Calculated properties

| formula | case | method | remark | ionisation energy of occupied level 13, counted from the highest, degenerate levels grouped [eV] | ionisation energy of occupied level 14, counted from the highest, degenerate levels grouped [eV] | ionisation energy of occupied level 15, counted from the highest, degenerate levels grouped [eV] | ionisation energy of occupied level 16, counted from the highest, degenerate levels grouped [eV] |
|---|---|---|---|---|---|---|---|
| gaseous Ge(SMe)4 | name: tetrakis(methanethiolato)germane | G0W0@ωB97X-D3(BJ)//ωB97X-D3(BJ) | not checked against measurements | 20.1 | 21.3 | 24.1 | 24.6 |